1. nickel monoantimonide (space group Fm-3m): PW91 density of states N(E) averaged over approximately EF ± 0.2 eV 0.657 states/eV per atom, average band velocity magnitude at EF 8.630 10⁵ m/s, total energy with respect to the P63/mmc structure 260.8 meV/atom
2. ordered PbSi0.5Ge1.5 (space group Cm): r2SCAN density of states N(E) averaged over approximately EF ± 0.2 eV 0.071 states/eV per atom
3. Y3PbC (space group Pm-3m): SCAN density of states N(E) averaged over approximately EF ± 0.2 eV 0.449 states/eV per atom, Hill-averaged shear modulus GH 63.24 GPa, Young's modulus (Voigt–Reuss–Hill average) 151.4 GPa, elastic constant C11 179.8 GPa, elastic constant C12 34.89 GPa, elastic constant C44 57.75 GPa
4. ordered Hf0.25Zr0.25Ti0.5N (space group Pmmm): PW91 density of states N(E) averaged over approximately EF ± 0.2 eV 0.416 states/eV per atom
5. SrSn2Si2 (space group P-3m1), ε_[0001] = +0.75%, uniaxial: PBEsol (remark: doubtful) density of states N(E) averaged over approximately EF ± 0.2 eV 0.271 states/eV per atom
6. IrCu6Al (space group R-3m): RPBE density of states N(E) averaged over approximately EF ± 0.2 eV 0.510 states/eV per atom
7. Hf4PtCd (space group C2/m): WC density of states N(E) averaged over approximately EF ± 0.2 eV 0.619 states/eV per atom
8. molybdenum monoarsenide (space group P6_3/mmc), fixed CrAs cell: rSCAN density of states N(E) averaged over approximately EF ± 0.2 eV 1.100 states/eV per atom, average band velocity magnitude at EF 3.295 10⁵ m/s